We ran r2SCAN on the point defect P_{Se} in zinc selenide (charge state -1) (remark: such values missed their lab check, which had only other elements) and found that its Zn 2p binding-energy shift from the defect-free crystal in the initial-state approximation (average of 4 atoms 2.3 Å from the defect center) is -0.62 eV and its Se 3d binding-energy shift from the defect-free crystal in the initial-state approximation (average of 11 atoms 4.0 Å from the defect center) is -0.39 eV.